Si0.5Ge0.5(100), with OH on each dimer's Si and H on its Ge, on alternate sides of the row, reaction O-H* + MoO2Cl2 → O-MoO2Cl* + HCl (first ligand exchange), 1.22 nm² simulation cell; transition-state theory on HSE06-D3(BJ)//r2SCAN+rVV10 (remark: r2SCAN+rVV10 missed its lab check on barriers; one random arrangement of the alloy); log10[k(400 °C)/s⁻¹], starting from the adsorbed state 8.6
α-cristobalite SiO₂(101) with 4.9 Q3 silanols (single Si-OH) per nm², reaction O-H* + B(OEt)3 → O-B(OEt)2* + EtOH (first ligand exchange), 1.63 nm² simulation cell; transition-state theory on ωB97M-V//r2SCAN+rVV10 (remark: r2SCAN+rVV10 missed its lab check on barriers; a higher saddle may lie on the way); log10[k(100 °C)/s⁻¹], starting from the adsorbed state -2.1; log10[k(200 °C)/s⁻¹], starting from the adsorbed state 0.7; log10[k(300 °C)/s⁻¹], starting from the adsorbed state 2.6; log10[k(400 °C)/s⁻¹], starting from the adsorbed state 3.8
otherwise H-covered Ge(110), reaction PH2C(CH3)3(g) → PHC(CH3)3* + H* (dissociative adsorption) at two bonded surface atoms (bare Ge and bare Ge), 1.36 nm² cell; transition-state theory on rev-vdW-DF2//r2SCAN+rVV10 (remark: r2SCAN+rVV10 missed its lab check on barriers); log10[k(300 °C)/s⁻¹], starting from the adsorbed state 4.8; log10[k(400 °C)/s⁻¹], starting from the adsorbed state 6.0; log10[k(500 °C)/s⁻¹], starting from the adsorbed state 6.9
otherwise clean Si(001)-2×1, with one C atom in the nearest like top site that isn't bonded to the site, reaction H* + H* → H2(g) (recombinative desorption) at the two atoms of one dimer (Si-H and Si-H), 2.36 nm² cell; transition-state theory on RPBE//r2SCAN+rVV10 (remark: r2SCAN+rVV10 missed its lab check on barriers); decadic logarithm of the kinetic constant for passing over the barrier, k in s⁻¹, at 400 °C -3.3; decadic logarithm of the kinetic constant for passing over the barrier, k in s⁻¹, at 600 °C 0.5; decadic logarithm of the kinetic constant for passing over the barrier, k in s⁻¹, at 800 °C 3.0; decadic logarithm of the kinetic constant for passing over the barrier, k in s⁻¹, at 1000 °C 4.6
Si(100)-(2×1) surface with every surface dimer terminated by one H per atom, etch step (*Si)2(*SiH)SiH + HF(g) + HF(g) → (*Si)2(*SiH)SiF + HF(g) + H2(g) (HF replacing H, with a second HF as the proton's relay), in-plane supercell area: 1.18 nm2; transition-state theory on ωB97M-V//r2SCAN+rVV10 (remark: r2SCAN+rVV10 missed its lab check on barriers); log10 of the kinetic constant in s⁻¹ for the adsorbed molecule passing over the barrier at 25 °C -10.7; log10 of the kinetic constant in s⁻¹ for the adsorbed molecule passing over the barrier at 250 °C -1.2; log10 of the kinetic constant in s⁻¹ for the adsorbed molecule passing over the barrier at 600 °C 3.8
hydroxylated α-Al2O3(0001), with 15.3 bridging OH per nm², reaction O-H* + Ta(NMe2)5 → O-Ta(NMe2)4* + HNMe2 (first ligand exchange), 1.37 nm² cell; transition-state theory on rev-vdW-DF2//r2SCAN+rVV10 (remark: r2SCAN+rVV10 missed its lab check on barriers); log10[k(100 °C)/s⁻¹], starting from the adsorbed state -3.1; log10[k(200 °C)/s⁻¹], starting from the adsorbed state 0.3; log10[k(300 °C)/s⁻¹], starting from the adsorbed state 2.6; log10[k(400 °C)/s⁻¹], starting from the adsorbed state 4.2
otherwise clean GaAs(111)A-2×2, reaction CH3* + H* → CH4(g) (recombinative desorption) at two bonded surface atoms (Ga-CH3 and As-H), 1.66 nm² simulation cell; transition-state theory on r2SCAN+rVV10 (remark: this method missed its lab check on barriers; a higher saddle may lie on the way); decadic logarithm of the kinetic constant for passing over the barrier, k in s⁻¹, at 400 °C 2.3; decadic logarithm of the kinetic constant for passing over the barrier, k in s⁻¹, at 550 °C 4.3; decadic logarithm of the kinetic constant for passing over the barrier, k in s⁻¹, at 700 °C 5.6
bare Mo(110) surface, reaction TiCl2* → TiCl* + Cl* (further dissociation; following TiCl4 → TiCl3* + Cl* and then TiCl3* → TiCl2* + Cl*; the grafted Ti is bonded to four Mo of the surface), 1.12 nm² simulation cell; transition-state theory on RPBE//r2SCAN+rVV10 (remark: not checked against measurements); base-10 logarithm of the rate constant (s⁻¹) at 100 °C, with the start of the path as the reference state 5.6; base-10 logarithm of the rate constant (s⁻¹) at 200 °C, with the start of the path as the reference state 7.1; base-10 logarithm of the rate constant (s⁻¹) at 300 °C, with the start of the path as the reference state 8.0; base-10 logarithm of the rate constant (s⁻¹) at 400 °C, with the start of the path as the reference state 8.7
hydroxylated HfO₂ (monoclinic) (1̄11), 2.3 terminal + 2.3 bridging OH/nm^2, reaction O-H* + TiCl4 → O-TiCl3* + HCl (first ligand exchange), 1.31 nm² simulation cell; transition-state theory on rev-vdW-DF2//r2SCAN+rVV10 (remark: r2SCAN+rVV10 missed its lab check on barriers; a lower path may exist); log10[k(100 °C)/s⁻¹], starting from the adsorbed state 7.5; log10[k(200 °C)/s⁻¹], starting from the adsorbed state 8.4; log10[k(300 °C)/s⁻¹], starting from the adsorbed state 9.0; log10[k(400 °C)/s⁻¹], starting from the adsorbed state 9.4
bare Rh(111) surface, reaction CoCp(CO)2 → Co(C5H5)(CO)* + CO* (dissociative adsorption), 0.99 nm² simulation cell; transition-state theory on rev-vdW-DF2//r2SCAN+rVV10 (remark: r2SCAN+rVV10 missed its lab check on barriers; its electronic state is in doubt; r2SCAN+rVV10's magnetism here may be an artefact); log10[k(100 °C)/s⁻¹], starting from the adsorbed state 11.9
Ru(0001) with 6.0 Cl per nm² on its terrace, etch step *RuOCl2 + *Cl → RuOCl3(g) (the Ru is an adatom, and takes Cl from the terrace), 1.01 nm² cell; transition-state theory on rev-vdW-DF2//r2SCAN+rVV10 (remark: not checked against measurements; a structure isn't fully relaxed; its electronic state is in doubt; the products lie above the transition state); decimal logarithm of the rate constant for surmounting the barrier (s⁻¹) at T = 25 °C 9.7; decimal logarithm of the rate constant for surmounting the barrier (s⁻¹) at T = 250 °C 11.0; decimal logarithm of the rate constant for surmounting the barrier (s⁻¹) at T = 600 °C 11.7
adsorbate-free Sb-terminated Si(001) surface with 2×1 periodicity, reaction In (adatom) + Sb (top layer) → In (top layer) + Sb (adatom) (an adatom's exchange into the top layer), 2.36 nm² simulation cell; transition-state theory on r2SCAN+rVV10 (remark: not checked against measurements; its electronic state is in doubt); decadic logarithm of the kinetic constant for passing over the barrier, k in s⁻¹, at 400 °C 3.3; decadic logarithm of the kinetic constant for passing over the barrier, k in s⁻¹, at 600 °C 5.3; decadic logarithm of the kinetic constant for passing over the barrier, k in s⁻¹, at 800 °C 6.5; decadic logarithm of the kinetic constant for passing over the barrier, k in s⁻¹, at 1000 °C 7.3
β-Si3N4(0001) with 6.0 NH2 and 6.0 NH per nm², reaction N-SiH2Cl* + NH2 → N-SiHCl* + NH3 (hydrogen abstraction by a radical; following N-H* + SiH2Cl2 → N-SiH2Cl* + HCl; the grafted Si is bonded to one NH of the surface), 1.50 nm² cell; transition-state theory on r2SCAN+rVV10 (remark: not checked against measurements); base-10 log of the elementary-step rate constant, in s⁻¹, from the adsorbed initial state at 300 °C 11.4; base-10 log of the elementary-step rate constant, in s⁻¹, from the adsorbed initial state at 400 °C 11.4